DFT results

1. orthorhombic KAuO2 (space group Cmce): r2SCANh computed bandgap energy 3.0 eV
2. hexagonal Mn3Fe3SiP2 (space group P-62m): PBE computed bandgap energy 0.0 eV
3. cubic ScAg2Al (space group Fm-3m): r2SCAN bulk modulus B 105 GPa
4. NiAuF5 (space group P4/mmm): r2SCAN+U largest site-resolved magnetic moment 1.69 μB, spontaneous magnetization 0.00 T, energy of the lowest non-ferromagnetic order relative to the ferromagnetic state -23 meV per magnetic atom
5. monoclinic AgSeS3 (space group C2): PBE density 3.14 g/cm3, energy above the lowest-energy combination of other phases 73 meV atom⁻¹, cohesive energy per atom 2.82 eV per atom
6. triclinic Cr8O21 (space group P-1): r2SCAN+U density 3.08 g/cm3, energy above the lowest-energy combination of other phases 38 meV atom⁻¹
7. monoclinic Tl2BaF8 (space group C2/m): HSE06 computed bandgap energy 4.2 eV
8. tetragonal K2Li2Mg3H10 (space group I4/mmm): PBEsol density 1.52 g/cm3